At the r2SCAN level, the potassium lutetium thallium iodide K$_2$LuTlI$_6$ (space group R3) shows an electron band mass of 0.71 m0.
According to PBEsol, ordered Mg$_{0.375}$Zn$_{0.625}$S$_{0.625}$Se$_{0.375}$ (space group P3m1) has an electron band mass of 0.16 m0.
According to WC, CsLuSTe (space group R3m) has an electron band mass of 0.41 m0.
At the r2SCAN level, K$_6$O$_2$S (space group P$\bar{3}$1m) shows an electron band mass of 0.41 m0.